Calculations on a Br atom (bonded to Zr, and to 2 Cu of the surface; one of 2 alike) of intact adsorbed ZrBr4 on bare Cu(111) (coverage 1.14 per nm²) with r2SCAN on r2SCAN+rVV10 geometries yield a Bader atomic charge q(Br) in the electronic ground state of -0.56 e, a final-state partial charge on Br from Bader analysis, including the charge of the core hole of -0.02 e and a gain in QTAIM electron population of the adsorbate due to the core hole (exaggerates the charge transfer) of 0.64.